Ra2BiF8 (space group Imm2) / DFT (r2SCAN) / electron effective mass along the b axis 11 m_e / a-axis electron effective mass 36 m_e / electron effective mass along the c axis 45 m_e
CrGeOS (space group P1) / DFT (r2SCAN) / electron effective mass m_e* at 10° from c 0.47 m_e / electron effective mass at 10° from the a axis 1.1 m_e / conduction-band effective mass 3° off the ac-plane normal 4.6 m_e
KF5 (space group P-1) / DFT (r2SCAN) / electron effective mass m_e* at 22° to [11−1] 1.4 m_e / electron effective mass at 9° from the b axis 20 m_e
monoclinic double perovskite La2CoFeO6 / r²SCAN+U / m_e* at 5° from the ab-plane normal 0.71 m_e / electron effective mass along the b axis 2.1 m_e / electron effective mass at 5° from the a axis 2.2 m_e
Li4FeN2 (space group P-1) / DFT (r2SCAN) / electron effective mass at 15° from the b axis 1.1 m_e / electron effective mass m_e* at 13° to [10−1] 2.6 m_e / electron effective mass m_e* at 19° to [111] 2.8 m_e
Ca2NbO4 (space group Pbam) / DFT (r2SCAN) / electron effective mass along the b axis 4.8 m_e / electron effective mass along the c axis 5.9 m_e / a-axis electron effective mass 6.3 m_e
Rb2Hg3UBr6 (space group C2/m) / r²SCAN+rVV10 / electron effective mass along the c axis 9.2 m_e
La7ReCl12 (space group R-3) / r²SCAN+rVV10 / effective mass of electrons in the (001) plane 29 m_e / electron effective mass along the c axis 0.72 m_e
Ba5P3 (space group P6_3/mcm) / r²SCAN+rVV10 / effective mass of electrons in the (001) plane 1.4 m_e / electron effective mass along the c axis 0.33 m_e
KCu2(SO4)2(OH)2 (space group C2/m) / DFT (r2SCAN) / electron effective mass along the b axis 1.6 m_e
MnGeO3 (manganese metagermanate) (space group Pmma) / r²SCAN+U / electron effective mass along the b axis 0.30 m_e / a-axis electron effective mass 0.35 m_e / electron effective mass along the c axis 0.40 m_e
Ca5BiP2 (space group I4/mcm) / r²SCAN+rVV10 / effective mass of electrons in the (001) plane 0.42 m_e / electron effective mass along the c axis 0.99 m_e
RbTeF6 (space group R-3m) / DFT (r2SCAN) / effective mass of electrons in the (001) plane 5.2 m_e / electron effective mass along the c axis 7.8 m_e